Calculated properties

- UPdCu4 (F-43m): r2SCAN meta-GGA states at Fermi level with spin-orbit coupling 0.58 per eV per atom
- Ca2Zn4SnGe3 (P-4m2): r2SCAN meta-GGA states at Fermi level with spin-orbit coupling 0.15 per eV per atom
- Sc4PtCu3 (R-3m): r2SCAN meta-GGA states at Fermi level with spin-orbit coupling 0.62 per eV per atom, cohesive energy with spin-orbit coupling 4.67 eV/atom
- Ca3TaNb3N8 (R-3m): r2SCAN meta-GGA states at Fermi level with spin-orbit coupling 0.25 per eV per atom, cohesive energy with spin-orbit coupling 6.07 eV/atom
- Zr5Fe2Sb (I4/mcm): r2SCAN meta-GGA states at Fermi level with spin-orbit coupling 0.82 per eV per atom
- CaIr2Al2 (P4/nmm): r2SCAN meta-GGA states at Fermi level with spin-orbit coupling 0.32 per eV per atom, cohesive energy with spin-orbit coupling 5.22 eV/atom
- LaPtCuGa2 (P4/nmm): r2SCAN meta-GGA states at Fermi level with spin-orbit coupling 0.59 per eV per atom
- Mg3TiPt4 (Pmma): r2SCAN meta-GGA states at Fermi level with spin-orbit coupling 0.36 per eV per atom, cohesive energy with spin-orbit coupling 4.70 eV/atom
- Ba2AgAuAs2 (P-6m2): r2SCAN+rVV10 states at Fermi level with spin-orbit coupling 0.016 per eV per atom
- Ca2Au6In (P-3m1): r2SCAN meta-GGA states at Fermi level with spin-orbit coupling 0.30 per eV per atom
- MoOI2 (C2/m): r2SCAN+U+rVV10 states at Fermi level with spin-orbit coupling 0.13 per eV per atom
- HfRuRhGa (F-43m): r2SCAN meta-GGA states at Fermi level with spin-orbit coupling 0.08 per eV per atom